DFT results

Ba$_2$Ge (#189) / r2SCAN meta-GGA / bulk modulus: 25 GPa
Hf3O5 (P-1) / r2SCAN meta-GGA / maximum local moment m$_{max}$: 0.14 μ_B / saturation magnetic polarisation J$_s$: 0.01 T / Fermi-level spin polarization magnitude: 16 % / FM stabilisation energy against the most favourable competing order: 14 meV per magnetic atom
LiFeTaS$_3$ (#156) / r²SCAN+rVV10 / ΔH$_f$: -1.08 eV/atom
MnSb$_2$Se$_5$ (#194) / r²SCAN+rVV10 / volume per atom: 25.6 Å³/atom
Co$_7$H (#166) / r2SCAN meta-GGA / shear modulus: 98 GPa / modulus of elasticity: 253 GPa
Ba$_2$TcO$_4$ (#139) / HSE06 hybrid DFT / computed smallest direct gap: 3.07 eV / calculated density: 6.73 g cm⁻³ / formation energy with respect to competing phases: -27 meV per atom
FeO (ferrous oxide) (#119) / a test of r²SCAN+U's magnetic order (no splitting calculated) (remark: not an altermagnet) / HSE06 mean altermagnetic band splitting: 0.000 eV
NdZr3Ta2 (P21/c) / r2SCAN meta-GGA / volume per atom: 23.4 Å³/atom
Li$_6$Mn$_2$ON$_2$S (#7) / PBE0 / computed band gap E$_g$: 2.73 eV
W$_3$Sn$_2$ (#164) / r2SCAN meta-GGA / volume per atom: 23.1 Å³/atom
Cu$_2$ZrRuO$_6$ (#1) / r2SCAN meta-GGA / net magnetization: 0.00 μ_B/atom
Mn6Fe2W3O18 (P1) / r²SCAN+U / calculated density: 6.37 g cm⁻³ / formation energy with respect to competing phases: 42 meV per atom